compound & symmetry & system & method & elastic Debye temperature [K] \\
\hline
ordered Zr$_{0.75}$Ti$_{0.25}$Si & Pm & - & DFT (PBEsol) & 553.1 \\
RbAcS$_{2}$ & P6$_{3}$/mmc & - & DFT (PBEsol) & 209.9 \\
Al$_{4}$As$_{3}$Bi & Amm2 & - & DFT (PBEsol) & 310.2 \\
La$_{2}$SeSHF & P3m1 & 1:1 superlattice & SevenNet-l3i5 (machine-learned potential) & 314.1 \\
TaHf$_{2}$Mo$_{3}$Al$_{2}$ & C2 & - & DFT (PBEsol) & 302.2 \\
SrCa3S4 & Cmmm & - & DFT (PBEsol) & 420.0 \\
ZrS2 & C2/m & - & DFT (r2SCAN) & 341.4 \\
ordered Zr$_{1.5}$Ti$_{0.5}$N$_{2}$O & Cm & - & DFT (PBEsol) & 559.1 \\